DFT results

crystal & symmetry & case & functional & remark & upper cutoff frequency for 50% of the cumulative phonon thermal conductivity [THz] & phonon MFP Λ at κ_cum/κ_L = 50% [nm] \\
\hline
β-Si3N4 & P63/m & V on Si's site, charge +1, no free-carrier scattering, 1e20 defects/cm³, 300 K, relaxation-time approximation & PBEsol (partly with r2SCAN force constants) + T-matrix and Boltzmann transport & the same calculation in r2SCAN missed its lab check on dopants that give free carriers; the defect's scattering is probably a little low; this method makes the pure crystal's conductivity far too high & 3.7 & 260 \\
rutile tin dioxide & - & Li interstitial, charge state +1, free-carrier scattering neglected, defect concentration 1 × 10²⁰ cm⁻³, T = 300 K, RTA & PBEsol (partly with r2SCAN force constants) + T-matrix and Boltzmann transport & the same calculation in r2SCAN missed its lab check on dopants that give free carriers; the defect's scattering is probably a little low & 2.8 & 60 \\
bixbyite In2O3 & Ia-3 & Ir on In's site, S6-symmetric In site, charge +1, 1 unpaired electron, no free-carrier scattering, 1e20 defects/cm³, 300 K, relaxation-time approximation & HSE06 (partly with r2SCAN force constants) + T-matrix and Boltzmann transport & the same calculation in r2SCAN missed its lab check on dopants that give free carriers; the defect's scattering is probably a little low; leaves out scattering by the defect's spin or reorientation & 1.5 & 120 \\
hexagonal gallium nitride & - & Cu substitutional on Ga, charge state 0, 2 unpaired spins, defect concentration 1e20 cm⁻³, at 300 K in the relaxation time approximation & PBEsol (partly with r2SCAN force constants) + T-matrix and Boltzmann transport & the same calculation in r2SCAN missed its lab check; leaves out scattering by the defect's spin or reorientation; rough, as its electronic state depends on the k-points; sensitive to a small gap between the defect's levels & 4.5 & 110 \\
diamond cubic Si & Fd-3m & Mo on Si's site, charge -1, 1 unpaired electron, no free-carrier scattering, 1e20 defects/cm³, 300 K, relaxation-time approximation & HSE06 (partly with r2SCAN force constants) + T-matrix and Boltzmann transport & the same calculation in r2SCAN missed its lab check on dopants that give free carriers; leaves out scattering by the defect's spin or reorientation; from a small supercell, whose images affect the defect strongly; the force constants are rough & 1.5 & 1300 \\
sphalerite zinc selenide & - & P substitutional on Zn, charge state +1, free-carrier scattering neglected, defect concentration 1 × 10²⁰ cm⁻³, T = 300 K, RTA & r2SCAN + T-matrix and Boltzmann transport & this method missed its lab check on dopants that give free carriers; the defect's scattering is probably a little low & 1.9 & 48 \\
monoclinic hafnium oxide & No. 14 & Fe interstitial, 300 K, defect conc. 1E20/cm3, q = +2, 2 unpaired e⁻, relaxation-time approx., excl. free-carrier scattering & r2SCAN + T-matrix and Boltzmann transport & this method missed its lab check on dopants that give free carriers; the defect's scattering is probably a little low; leaves out scattering by the defect's spin or reorientation; the host's anharmonic force constants fit less well than usual & 2.1 & 41 \\
wurtzite ZnO & P63mc & interstitial C, charge +1, 1 unpaired electron, no free-carrier scattering, 1e20 defects/cm³, 300 K, relaxation-time approximation & PBEsol (partly with r2SCAN force constants) + T-matrix and Boltzmann transport & the same calculation in r2SCAN missed its lab check on dopants that give free carriers; the defect's scattering is probably a little low; leaves out scattering by the defect's spin or reorientation; from a small supercell, whose images affect the defect strongly; rough, as an atom is too loosely held to be harmonic & 1.7 & 110 \\
monoclinic gallium oxide & - & C interstitial, charge state +4, free-carrier scattering neglected, defect concentration 1 × 10²⁰ cm⁻³, T = 300 K, RTA & HSE06 (partly with r2SCAN force constants) + T-matrix and Boltzmann transport & the same calculation in r2SCAN missed its lab check on dopants that give free carriers; the defect's scattering is probably a little low; rough, as a distortion around the defect is nearly unstable & 2.2 & 26 \\
4H-SiC & P63mc & Cr on C's site, 4H polytype, quasi-cubic (k) C site, neutral, 2 unpaired electrons, Cr relaxed off the site, like an interstitial beside a vacancy, 1e20 defects/cm³, 300 K, relaxation-time approximation & HSE06 (partly with r2SCAN force constants) + T-matrix and Boltzmann transport & the same calculation in r2SCAN missed its lab check; leaves out scattering by the defect's spin or reorientation; from a small supercell, whose images affect the defect strongly & 2.4 & 2300 \\
B1 magnesium oxide & - & Ti substitutional on Mg, q = +1, S = 1/2, n_def = 1 × 10²⁰ cm⁻³, T = 300 K, RTA solution, no scattering by free electrons or holes & r2SCAN + T-matrix and Boltzmann transport & this method missed its lab check on dopants that give free carriers; the defect's scattering is probably a little low; leaves out scattering by the defect's spin or reorientation & 6.2 & 37 \\